r2SCAN ΔSCF on r2SCAN+rVV10 geometries gives a C atom (in C12H10Co2O6; bonded to O, C and 2 Co) of reacted dicobalt hexacarbonyl tert-butylacetylene (rearranged) on bare monoclinic HfO2(-111) (coverage 0.76 per nm²) (remark: its lab check passed, but had no case like this; other products may be lower; less sure, as electrons probably drifted into a level that the hole pulls down) a C 1s binding energy (referenced to the vacuum level of the adsorbate-free surface, calibrated to one measured line) of 291.85 eV.

PBEsol ΔSCF on r2SCAN+rVV10 geometries gives a C atom (in a molecule with no bond to the surface; bonded to 3 H and N; one of 4 alike) of intact adsorbed Hf(NEtMe)4 on Si₃N₄(0001) (β phase, NH₂: 6.0 nm⁻², NH: 6.0 nm⁻²) (surface concentration Γ = 0.67 nm⁻²) (remark: its lab check passed, but had no case like this) a C 1s binding energy (referenced to the vacuum level of the adsorbate-free surface, calibrated to one measured line) of 289.56 eV.

RPBE ΔSCF on r2SCAN+rVV10 geometries gives a C atom (bonded to 3 H and N; one of 9 alike) of intact adsorbed Ta(NMe2)5 on clean (110) surface of tungsten (surface concentration Γ = 0.88 nm⁻²) (remark: its lab check passed, but had no case like this; partly dissociated, with a bond stretched by over 18%; at best metastable, as a reacted form is lower) an E_B(C 1s) (E_F = 0, calibrated to one experimental line) of 285.16 eV.

PBEsol ΔSCF on r2SCAN+rVV10 geometries gives a C atom (bonded to 2 H, C and Al; one of 3 alike) of intact adsorbed AlEt3 on dried amorphous SiO2, with strained, exposed Si and 1.4 free OH per nm² (coverage 0.69 per nm²) (remark: its lab check passed, but had no case like this; one small patch, and a learned potential made the glass; the surface is metastable, as it has a lower form; at best metastable, as a reacted form is lower) a C 1s binding energy (referenced to the vacuum level of the adsorbate-free surface, calibrated to one measured line) of 288.31 eV.

PBEsol ΔSCF on r2SCAN+rVV10 geometries gives a C atom (bonded to 3 C) of intact adsorbed benzaldehyde on hydroxylated monoclinic ZrO2(-111), with 4.5 bridging OH per nm² (coverage 0.75 per nm²) (remark: its lab check passed, but had no case like this; a bond of the surface opens) a C 1s binding energy (referenced to the vacuum level of the adsorbate-free surface, calibrated to one measured line) of 289.61 eV.

PBEsol ΔSCF on r2SCAN+rVV10 geometries predicts that a C atom (in C2H5; bonded to 2 H and C, and to Ti of the surface; one of 2 alike) of the adsorbed product of the step ZnEt* → Zn* + Et* (earlier: ZnEt2 dissociates at its bond to Et) on bare TiN(100) surface (surface concentration Γ = 0.86 nm⁻²) (remark: its lab check passed, but had no case like this; the product may have lower forms) has an E_B(C 1s) (E_F = 0, calibrated to one experimental line) of 283.31 eV.

PBEsol ΔSCF on r2SCAN+rVV10 geometries predicts that a C atom (bonded to 3 H and Hf) of intact adsorbed Hf(MeCp)2Me(OMe) on amorphous Al₂O₃ with 7.2 OH groups/nm² (surface concentration Γ = 0.45 nm⁻²) (remark: its lab check passed, but had no case like this; one small patch, and a learned potential made the glass; the surface is metastable, as it has a lower form; a bond of the surface opens) has a C 1s binding energy (referenced to the vacuum level of the adsorbate-free surface, calibrated to one measured line) of 287.81 eV.